Calculated properties

formula, symmetry, case, method, "F K-edge E0 (first inflection, FCH) [eV]", energy of the first absorption maximum at the fluorine K edge in the full-core-hole (FCH) approximation [eV], σ_abs at the first F K-edge XAS peak (FCH) [Mb], F K-edge XANES main peak position with a full core hole [eV]
RbSO2F, P21/m, "element: F, hole: whole", "r2SCAN, with a whole hole", 685.0, 685.4, 0.582, 685.4
BaZnF4, Cmc21, "element: F, hole: whole", "r2SCAN, with a whole hole", 687.8, 689.3, 0.595, 689.3